DFT results

## a regular Si-O bond near the interface of SiO2 on Si0.75Ge0.25(001) strained to Si, 0.8 Å into the amorphous SiO2 from interface 1, total charge 0, reaction: Si-O + NH3 → Si-NH2 + H-O
HISS results
remark: one path at one site in one model; the bonds that change differ from those named; may include a change elsewhere in the stack; not checked against measurements
energy of the initial state relative to the neutral site alone and NH3 in the gas: 0.36 eV
energy of the transition state relative to the neutral site alone and NH3 in the gas: 2.96 eV
energy of the final state relative to the neutral site alone and NH3 in the gas: 2.50 eV